First-principles data

[HSE] monoclinic In1 Na1 Sc2 Se4 in P2/m: calculated E_gap = 0.62 eV
[rSCAN] cubic As1 Co1 Fe1 in F-43m: calculated E_gap = 0.00 eV
[GGA-PBEsol] orthorhombic Co1 Fe5 Ni6 in Immm, on the lattice of Fe5CoPt6: calculated E_gap = 0.00 eV
[HSE] rhombohedral Cd1 Hg2 S5 Sn2 in R3m, on the lattice of Pb2CdSn2S5 (remark: doubtful: the cells may differ in a second way, such as a distortion that only some of them made, so their differences needn't come from the stated change): calculated E_gap = 0.42 eV
[HSEsol] tetragonal Ag1 Au1 in P4/nmm: calculated E_gap = 0.00 eV
[RS-DDH] C18H12N4 in P-1: calculated E_gap = 3.00 eV
[DFT-LDA] orthorhombic Cu2 Hg1 S2 Se2 Sn1 in Fmm2: calculated E_gap = 0.00 eV
[HSE12] tetragonal Al1 Hg1 Y2 in P4/mmm, on the lattice of Y2ZnAl: calculated E_gap = 0.00 eV
[r²SCAN] monoclinic Cl1 I5 K2 Na4 in C2/m, +1.2% shear strain between [010] and [001] (remark: doubtful: the differences between the cells may be largely numerical noise or rounding): calculated E_gap = 4.22 eV
[vdW-DF2] tetragonal Hf4 Pd1 in I4/mmm: calculated E_gap = 0.00 eV
[TASK] tetragonal Ge2 Ir2 Np1 in I4/mmm: calculated E_gap = 0.00 eV
[WC+SOC] trigonal In3 Pd2 in P-3m1, +1.2% biaxial strain in the (0001) plane: calculated E_gap = 0.00 eV
[HSE] orthorhombic Ag1 Mn1 Te2 Tl1 in F222: calculated E_gap = 1.51 eV
[vdW-DF] orthorhombic La3 Li2 Sn2 in Immm: calculated E_gap = 0.00 eV
[HSE] monoclinic Cu1 Ga1 S1 Te1 in Cc: calculated E_gap = 1.64 eV
[r2SCANh] tetragonal O6 Pb1 Sn2 Sr1 in I-42m, -1.5% biaxial strain in the (100) plane: calculated E_gap = 3.17 eV